First-principles data

gas-phase dissociative electron attachment e⁻ + PhCOOH → Ph + HOCO⁻, parent molecule: benzoic acid by PBE0-D3(BJ)//ωB97X-D3(BJ) (remark: not checked against measurements) -> 0 K thermochemical threshold energy 3.26 eV
rearranged, initially bare monoclinic HfO2(001) surface at an adsorbed HBr coverage of 5.7 nm⁻², 1.05 nm² cell by r²SCAN+rVV10 (remark: a rebuilt layer, which a real surface needn't reach) -> average Bader atomic charge before the modification, for lifted surface Hf bonded to 3 of the added Br 2.65 e, average Bader atomic charge after the modification, for lifted surface Hf bonded to 3 of the added Br 2.53 e, average length of the intact Hf–O back bonds before surface modification (lifted surface Hf bonded to 3 added Br) 2.005 angstrom, mean d(Hf–O) of intact back bonds after modification (lifted surface Hf bearing 3 added Br) 2.150 angstrom
Ta [Im-3m], in tension along [110], other stresses relaxed by DFT-r2SCAN (remark: not checked against measurements; approximate; only a few wavevectors were tested) -> σ_true at first loss of stability (by phonon softening) 11.4 GPa, tensile ε_eng at instability onset 7.5 %
otherwise hydrogen-covered, 2×1-reconstructed (001) surface of silicon, reaction Si3H8(g) → Si3H7* + H* (dissociative adsorption) at the two atoms of one dimer (bare Si and bare Si), 2.36 nm² cell by HSE06-D3(BJ)//r²SCAN+rVV10 (remark: not checked against measurements) -> E_ads before reaction (negative = bound) -0.89 eV, reaction energy ΔE (separated reactants → product) -2.87 eV
ZB gallium arsenide, nitrogen-hydrogen pair (N_As–H_i), in its lowest form at each charge by DD-r²SCAN -> P_min (q = +1, E_F at VBM), lowest principal value of the elastic dipole tensor P_ij (P > 0 for expansion) -7.8 eV, second-largest principal value of the elastic dipole tensor P_ij at q = +1 with the Fermi level at the valence band edge (positive sign for expansion) -7.8 eV, largest principal value of the elastic dipole tensor in charge state +1 with the Fermi level at the VBM (positive for lattice expansion) 3.6 eV
Pca2₁ HfO2 with Y on 6.25% and Ta on 6.25% of the cation sites, stress-free, one quasi-random Hf28Y2Ta2O64 cell by r²SCAN+rVV10 (remark: not checked against measurements) -> K_VRH 223 GPa, Hill shear modulus, G_H 117 GPa
gas-phase silyl group transfer between TaF5 and SiH4 producing Ta(SiH3)F4 and HF by transition-state theory with Eckart tunneling on ωB97M-V//ωB97X-D3(BJ) (remark: not checked against measurements) -> decadic logarithm of the fraction of reactive collisions in the infinite-pressure limit at 100 °C -29.6, decadic logarithm of the fraction of reactive collisions in the infinite-pressure limit at 200 °C -24.0, decadic logarithm of the fraction of reactive collisions in the infinite-pressure limit at 300 °C -20.2, decadic logarithm of the fraction of reactive collisions in the infinite-pressure limit at 400 °C -17.6
scandium trialuminide (Al3Sc) [Pm-3m, #221], germanium substitutional on scandium by RPBE (remark: not checked against measurements) -> E_f − E_f,min for Ge sites, Al-rich limit bounded by zero native defect formation energy 0.34 eV, E_f − E_f,min for Ge sites, Sc-rich limit bounded by zero native defect formation energy 3.31 eV, defect formation energy relative to the lowest-energy Ge site, with chemical potentials halfway between their extremes 1.83 eV
CaPdIn2 [Cmcm, #63], r2SCAN structure, axes a < c < b by DFT-HSE06 -> v_F (Fermi-surface average) 8.41 ×10⁵ m/s
InGaZnO4 in the amorphous phase, Zn atom (bonded to 4 O; 3.75 Å from the defect) at an O vacancy holding one H (charge -1; as H on metal; the missing O was bonded to 2 Ga and 1 Zn; nearest metals Zn at 1.6 Å, Ga at 1.8 Å, Ga at 1.9 Å, Zn at 3.2 Å and In at 3.3 Å) by HSE06 on r²SCAN geometries (remark: such values missed their lab check; a learned potential made the glass; it may ionize in a larger cell; metals trap two of the electrons, and in HSE06 such forms are almost never as stable as charge +1) -> nuclear quadrupole coupling constant C_Q of ⁶⁷Zn 34.5 MHz
clean β-Si3N4(0001) surface, surface Si atom (bonded to 3 N, and to C of the adsorbate; 0.2 Å below the adsorbate-free surface's top heavy atom; one of 2 alike) beside reacted ZnEt2 (split into C2H5Zn (on N and Si) and C2H5 (on Si)), coverage 0.67 per nm² by r²SCAN on r²SCAN+rVV10 geometries (remark: the surface is metastable, as it has a lower form; other products may be lower) -> atoms-in-molecules (AIM) charge on Si in the ground state 2.98 e, final-state partial charge on Si from Bader analysis, including the charge of the core hole 2.65 e, spread of the Si 2p3/2 initial-state shifts across like atoms (highest minus lowest) 0.21 eV
reaction Co(tmeda)* → Co(CH3N(CH2)CH2CH2N(CH3)CH3)* + H* on Co/Si-terminated CoSi(100), tmeda: tetramethylethylenediamine by RPBE//rev-vdW-DF2 -> activation energy from the adsorbed reactant 0.72 eV